Calculated properties

GGA-PBE run on Y2ScAlN4 (yttrium scandium aluminum nitride) (Cm, No. 8) finished: hole conductivity effective mass (directional harmonic mean) = 0.676 m₀, polycrystalline shear modulus in the Voigt-Reuss-Hill approximation = 46.49 GPa, Young's modulus E in the Hill approximation = 122.4 GPa, highest Γ-point phonon frequency of the simulation cell = 677.0 cm-1, ν (Hill average) = 0.317, polycrystalline longitudinal elastic wave velocity v_l = 6.447 km/s
r²SCAN+rVV10 run on Sn2SiGeO8 (Immm, No. 71) finished: hole conductivity effective mass (directional harmonic mean) = 1.472 m₀
r²SCAN run on Zr8S12TeSe3, 2D sheet finished: hole conductivity effective mass (directional harmonic mean) = 0.227 m₀
PBE+D3(BJ) run on WMoTe4 (Cm) finished: hole conductivity effective mass (directional harmonic mean) = 1.451 m₀, polycrystalline shear modulus in the Voigt-Reuss-Hill approximation = 36.41 GPa, Young's modulus E in the Hill approximation = 87.27 GPa, ν (Hill average) = 0.199
r²SCAN run on BiSbSeTe2 (R3m), sheet, 3 layers finished: hole conductivity effective mass (directional harmonic mean) = 0.508 m₀
PBE+D3(BJ) run on ε-gallium selenide, 2D sheet, N = 2 layers finished: hole conductivity effective mass (directional harmonic mean) = 2.061 m₀
GGA-PBE run on YScTa2O8 (yttrium scandium tantalum oxide) (P1, No. 1) finished: hole conductivity effective mass (directional harmonic mean) = 1.921 m₀
GGA-PBE run on Na4SeO5 (P-1, No. 2) (remark: doubtful) finished: hole conductivity effective mass (directional harmonic mean) = 8.961 m₀